Simulation summary

PBEsol+D3(BJ) gives neutral V_{O} (next to 2 Mg and 4 Zn) in Mg3Cd3Zn2O8 (Amm2) (simulation box of 32 atoms) a calculated gap between filled and empty levels of 0.000 eV.
hybrid DFT (HSE06) gives neutral V_{Sc} in ScTiCu4In2 (P4/mmm) (32-atom supercell, referenced to the pure elements) (remark: doubtful: it includes the strain energy of another functional's geometry) a formation energy of 2.40 eV.
r2SCAN+rVV10 gives Ta4V4Fe3Co (P4/nbm) a formation energy of 0.09 eV per atom.
hybrid DFT (HSE06) gives CrSb3S8 (R-3m) a magnetic moment of 0.16 μB per atom.
DFT-LDA predicts that Pb6SSe5 (C2/m) (remark: doubtful: the gap is so narrow that the bands may be inverted) has an electron effective mass of 0.11 electron masses.
PBEsol+DMFT predicts that neutral V_{Pt} in PtNiPb2O6 (R3) (simulation box of 40 atoms) (remark: not the ground state) has a largest lasting moment of a d shell in the paramagnet of 1.879 μB and a largest instantaneous moment of a d shell of 1.921 μB.
DFT (PBEsol) gives Pd substituting for Si in α-cristobalite SiO2 (P41212) (1 in 8) a substitution energy of 10.31 eV.
hybrid DFT (HSE06) predicts that a neutral vanadium antisite on the titanium site in TiV2Sb (P4_2/mmc) (32-atom supercell, referenced to the pure elements) (remark: doubtful: it includes the strain energy of another functional's geometry) has a formation energy of -0.13 eV.